We ran DFT-r2SCAN on InBAsSb in Pmm2 (at 3 GPa) and found that its near-Fermi-level density of states (DOS, window half-width ≈ 0.2 eV) is 0.322 states/eV per atom and its average v_F is 7.740 10⁵ m/s.
We ran DFT-PBEsol on Al5PtW2 in P4/mmm, No. 123 and found that its near-Fermi-level density of states (DOS, window half-width ≈ 0.2 eV) is 0.520 states/eV per atom.
When LiCu2Ni in P4/mmm, No. 123 (using the NiCu2Zn cell parameters) is calculated with DFT-r2SCAN, the near-Fermi-level density of states (DOS, window half-width ≈ 0.2 eV) is 0.458 states/eV per atom, the average v_F is 5.072 10⁵ m/s and the largest atomic spin magnetic moment is 0.000 Bohr magnetons.
We ran WC on Ga2CoFe in P4/mmm, No. 123 and found that its near-Fermi-level density of states (DOS, window half-width ≈ 0.2 eV) is 0.735 states/eV per atom, its average v_F is 2.700 10⁵ m/s, its spin polarization near E_F is -48.66 % and its largest atomic spin magnetic moment is 0.443 Bohr magnetons.
We ran PBE+D3(BJ) on Mo2ReS5Se in P3m1 (+1.8% shear strain between [1-100] and [0001]) and found that its near-Fermi-level density of states (DOS, window half-width ≈ 0.2 eV) is 0.361 states/eV per atom, its spin polarization near E_F is 23.42 %, its largest atomic spin magnetic moment is 0.433 Bohr magnetons, its energy difference ΔE with respect to the unstrained lattice is 0.459 meV/atom and its shear stress τ is 0.480 GPa.
When In5PSb4 in R3m (-2.25% uniaxial strain along [0001]) is calculated with DFT-r2SCAN (remark: doubtful), the near-Fermi-level density of states (DOS, window half-width ≈ 0.2 eV) is 0.035 states/eV per atom.
We ran optB88-vdW on L10 AuAg and found that its near-Fermi-level density of states (DOS, window half-width ≈ 0.2 eV) is 0.295 states/eV per atom and its average v_F is 12.18 10⁵ m/s.
We ran DFT-PBEsol on Nb6PtAu in Pm-3 (-2.4% biaxial strain in the (001) plane) and found that its near-Fermi-level density of states (DOS, window half-width ≈ 0.2 eV) is 1.159 states/eV per atom.
When AgIrMoNb in Pmm2, No. 25 is calculated with DFT-PBE, the near-Fermi-level density of states (DOS, window half-width ≈ 0.2 eV) is 0.763 states/eV per atom.
We ran DFT-PBE on Ni3PtGeSi3 in Pm, No. 6 (uniaxially strained by +1% along [100]) and found that its near-Fermi-level density of states (DOS, window half-width ≈ 0.2 eV) is 0.312 states/eV per atom.
We ran DFT-r2SCAN on Pd2Pt2GeSi3 in Pm, No. 6 ((001) in-plane biaxial strain of -2.4%) and found that its near-Fermi-level density of states (DOS, window half-width ≈ 0.2 eV) is 0.281 states/eV per atom.
When La2Sb in I4/mmm, No. 139 is calculated with DFT-PBE, the near-Fermi-level density of states (DOS, window half-width ≈ 0.2 eV) is 1.368 states/eV per atom.
When GaBiPbTe4 in I-4m2, No. 119 is calculated with AM05 (remark: doubtful), the near-Fermi-level density of states (DOS, window half-width ≈ 0.2 eV) is 0.361 states/eV per atom.
We ran DFT-r2SCAN on RuO2 in P42/mnm (at 4.5 GPa) and found that its near-Fermi-level density of states (DOS, window half-width ≈ 0.2 eV) is 0.480 states/eV per atom.
When CoPt2RuSi4 in Pm (at 6 GPa) is calculated with DFT-r2SCAN, the near-Fermi-level density of states (DOS, window half-width ≈ 0.2 eV) is 0.184 states/eV per atom, the spin polarization near E_F is 23.95 % and the largest atomic spin magnetic moment is 0.235 Bohr magnetons.
We ran PW91 on fcc Ir in Fm-3m, No. 225 and found that its near-Fermi-level density of states (DOS, window half-width ≈ 0.2 eV) is 0.943 states/eV per atom and its average v_F is 7.739 10⁵ m/s.
When body-centered tetragonal In is calculated with PBE+D3, the near-Fermi-level density of states (DOS, window half-width ≈ 0.2 eV) is 0.468 states/eV per atom and the average v_F is 14.41 10⁵ m/s.
We ran DFT (LDA) on Al5Ni2 in I4/mmm, No. 139 (+2.4% axial strain along [110] at fixed cross-section) and found that its near-Fermi-level density of states (DOS, window half-width ≈ 0.2 eV) is 0.312 states/eV per atom and its applied uniaxial stress (σ > 0 for tension) is 4.683 GPa.
When NbTiO4 in I-4m2, No. 119 is calculated with DFT-r2SCAN, the near-Fermi-level density of states (DOS, window half-width ≈ 0.2 eV) is 0.435 states/eV per atom, the spin polarization near E_F is 77.92 % and the largest atomic spin magnetic moment is 0.450 Bohr magnetons.
When B2 MgAu is calculated with DFT-PBE, the near-Fermi-level density of states (DOS, window half-width ≈ 0.2 eV) is 0.269 states/eV per atom and the average v_F is 13.49 10⁵ m/s.
We ran rVV10 on ScBN2 in P-6m2, No. 187 and found that its near-Fermi-level density of states (DOS, window half-width ≈ 0.2 eV) is 0.431 states/eV per atom.
When Ta3SiC4 in P-43m, No. 215 is calculated with SCAN, the near-Fermi-level density of states (DOS, window half-width ≈ 0.2 eV) is 0.492 states/eV per atom.
We ran DFT-PBEsol on SnVS4 in Cmmm, No. 65 and found that its near-Fermi-level density of states (DOS, window half-width ≈ 0.2 eV) is 0.405 states/eV per atom, its spin polarization near E_F is 65.64 % and its largest atomic spin magnetic moment is 1.079 Bohr magnetons.
We ran DFT-r2SCAN on Bi2YGd in R-3m, No. 166 (remark: doubtful) and found that its near-Fermi-level density of states (DOS, window half-width ≈ 0.2 eV) is 0.109 states/eV per atom and its spin polarization near E_F is 23.41 %.
We ran vdW-DF-C09 on NiFeB2 in I-4m2, No. 119 (+3.6% biaxial (100) strain at constant perpendicular cell length) and found that its near-Fermi-level density of states (DOS, window half-width ≈ 0.2 eV) is 0.656 states/eV per atom, its spin polarization near E_F is -23.66 % and its largest atomic spin magnetic moment is 1.435 Bohr magnetons.
When Cu3CSe in Amm2, No. 38 is calculated with WC, the near-Fermi-level density of states (DOS, window half-width ≈ 0.2 eV) is 0.492 states/eV per atom.
We ran DFT-PBE on NbSiC2 in P3m1, No. 156 and found that its near-Fermi-level density of states (DOS, window half-width ≈ 0.2 eV) is 0.237 states/eV per atom, its Voigt–Reuss–Hill shear modulus is 75.57 GPa, its VRH Young's modulus is 200.7 GPa, its C11 is 339.1 GPa, its C12 is 100.0 GPa and its C13 is 124.8 GPa.
We ran SCAN on Mo3CrCN3 in Pm (at 3 GPa) and found that its near-Fermi-level density of states (DOS, window half-width ≈ 0.2 eV) is 0.518 states/eV per atom.
We ran PBEsol+D3(BJ) on ZnSe in Fm-3m and found that its near-Fermi-level density of states (DOS, window half-width ≈ 0.2 eV) is 0.275 states/eV per atom, its average v_F is 5.289 10⁵ m/s and its energy difference ΔE with respect to the wurtzite phase is 187.4 meV/atom.
When ordered Sn0.5Ge0.5Se2 in P-3m1, No. 164 (uniaxially strained by -2.4% along [0001]) is calculated with rev-vdW-DF2, the near-Fermi-level density of states (DOS, window half-width ≈ 0.2 eV) is 0.233 states/eV per atom, the energy difference ΔE with respect to the unstrained lattice is 1.046 meV/atom and the applied uniaxial stress (σ > 0 for tension) is -0.510 GPa.
When InAg in Pm-3m, No. 221 is calculated with DFT-r2SCAN, the near-Fermi-level density of states (DOS, window half-width ≈ 0.2 eV) is 0.370 states/eV per atom and the average v_F is 12.46 10⁵ m/s.
We ran DFT-PBEsol on WSe3 in Pm-3m and found that its near-Fermi-level density of states (DOS, window half-width ≈ 0.2 eV) is 0.684 states/eV per atom.